formula	space group	system	method	remark	surface energy [J/m²]	lab value
WMo2Si6	C222, orthorhombic	(001) face, 19.7 Å thick	SCAN	doubtful: it includes the strain energy of another functional's geometry	2.19	-
HfSnO4	Cmmm, orthorhombic	(100) face, 13.5 Å thick	DFT (PBEsol)	-	1.03	-
BeCd4Se2Te3	Cm, monoclinic	(010) face, 4.3 Å thick	MACE-MPA-0 (machine-learned potential)	-	0.16	-
TiTaGe2Si2	C2	(100) surface, 8.5 Å film	vdW-DF	doubtful: it includes the strain energy of another functional's geometry	1.38	-
InAlPAs	R3m, rhombohedral	(11-20) face, 4.1 Å thick	DFT (PBE)	-	0.44	-
NaLaCd4P4	P2/m, monoclinic	(100) face, 21.0 Å thick	DFT-LDA	doubtful: it includes the strain energy of another functional's geometry	0.64	-
ordered Cd0.5Zn0.5Te	P3m1, trigonal	(11-20) face, 6.7 Å thick	DFT (PBE)	-	0.18	-
zinc-blende GaAs	F-43m, cubic	(110) face, 16.0 Å thick	DFT (PBE)	doubtful: it includes the strain energy of another functional's geometry	0.60	surface energy = 0.86 J/m² (zinc-blende, (110) face)
Ti2CuAl	Pmmm, orthorhombic	(110) face, 9.2 Å thick	DFT (PBEsol)	-	1.91	-
D022 TiAl3	I4/mmm, tetragonal	(100) face, 7.6 Å thick	SevenNet-l3i5 (machine-learned potential)	-	1.53	-
TaRu3	Pm-3m	(111) surface, 4.5 Å film	DFT (PBEsol)	-	2.60	-
W2MoSi6	C222, orthorhombic	(001) face, 13.3 Å thick	DFT-LDA	doubtful: it includes the strain energy of another functional's geometry	2.42	-
rutile MoO2	P42/mnm	(001) surface, 4.0 Å film	revPBE	doubtful: it includes the strain energy of another functional's geometry	1.16	-
TaAs	I41md	(110) surface, 6.1 Å film	MACE-MPA-0+D3(BJ) (machine-learned potential)	-	2.36	-
MnP-type PdSi	-	(100) face, 5.6 Å thick	PW91	doubtful: it includes the strain energy of another functional's geometry	1.43	-
MgSiO3	C2/m, monoclinic	(001) face, 16.5 Å thick	DFT (PBEsol)	-	1.58	-
B1 PbS	-	(001) face, 8.9 Å thick	PET-MAD-S 1.6 (machine-learned potential)	-	0.33	-
orthorhombic NiSi	Pnma, orthorhombic	(001) face, 8.3 Å thick	DFT (PBEsol)	-	2.11	-
Ca4ZnO5	I4/m, tetragonal	(110) face, 15.9 Å thick	RPBE	doubtful: it includes the strain energy of another functional's geometry	1.12	-
HfMoSi	Pnma, orthorhombic	(001) face, 4.1 Å thick	DFT (PBEsol)	-	2.69	-
LiNb2O5	Pmmn	(010) surface, 6.1 Å film	r2SCAN meta-GGA	-	1.06	-
TiNbMo2	Imm2, orthorhombic	(010) face, 6.6 Å thick	PET-OMAD-S (machine-learned potential)	-	2.54	-
rock-salt VC	Fm-3m	(001) surface, 4.1 Å film	DFT-LDA	doubtful: it includes the strain energy of another functional's geometry	1.93	VC (Fm-3m): mean surface energy = 1.35 J/m²
phenacite-type Ge3N4	-	(0001) face, 6.2 Å thick	DFT (PBEsol)	-	2.08	-